r²SCAN predicts that filled skutterudite CaFe4Sb12 has a lattice constant a of 9.204 Å. Experimentally, CaFe4Sb12 (Im-3) has a = 9.162 Å (filled skutterudite).
MS2 gives CeAl2 in Fd-3m a spin moment of Ce of 0.91 μB. Experiment gives it an ordered moment of 0.8 μB (for Ce, approximate amplitude of sinusoidally modulated moment (spin density wave)).